First-principles data

With r²SCAN, we obtain for Zn4CuNiSe8 in F-43m an E_f of -0.3 eV/atom.
With HSE06, we obtain for Zn substituting for Hg in Pd5HgP in P4/mmm (1 in 4) a DOS within ~0.4 eV of EF of 0.278 states/eV per atom.
Calculations on HgZn2S2Se in P3m1 with r²SCAN+SOC yield an electron effective mass of 0.11 m0.
With HSE06, we obtain for monoclinic RbVCl6 in C2/m a calculated band gap of 1.9 eV.
Calculations on selenium on the antimony site (Se(Sb)) (site 1 of 3) in tetragonal Ga4AlSb5 in I-4m2 (substitution level 1/15) with HSE06 yield a calculated largest spacing between adjacent energy levels near the Fermi level of 0.645 eV and a calculated occupied-unoccupied gap of 0.000 eV. Measurements on Al0.2Ga0.8Sb (alloy, F-43m) find a band gap of 0.94 eV (300 K, cast ingot, p-type 8.6e17 to 2.8e18 cm-3, optical).
With OFR2, we obtain for trigonal CrTiHfN3 in P3m1 (remark: not the ground state; doubtful: it includes the strain energy of another functional's geometry) an E_f of -1.5 eV/atom.
Calculations on a (001)-oriented surface of orthorhombic Zn2ZrGe2 in Cmcm (thickness t = 5.7 Å) with r²SCAN yield a mean distance to the closest neighbouring atom of 2.641 Å, a film thickness measured between the outermost atomic centers of 4.247 Å and a shortest interatomic distance of 2.549 Å.
With r²SCAN, we obtain for platinum on the beryllium site (Pt(Be)) in cubic BeTe in F-43m (substitution level 1/16) a total spin magnetic moment of the cell of 1.999 Bohr magnetons and a highest spin moment of any atom of 0.628 Bohr magnetons.